* lanthanum yttrium oxide (LaYO3) [P-6m2], ε_biax = -0.8% in the (0001) plane: MS2 calculated band gap 2.01 eV
* Ru3Ni3Ge2Si2 [Cm], ε_biax = -0.5% in the (010) plane: HSE06 calculated band gap 0.00 eV
* MgRh2S4 [Fd-3m]: evGW0@r2SCAN calculated band gap 1.71 eV
* C2H3AuClN [P21/m], at 0.5 GPa: GW (G0W0 from r2SCAN) calculated band gap 5.50 eV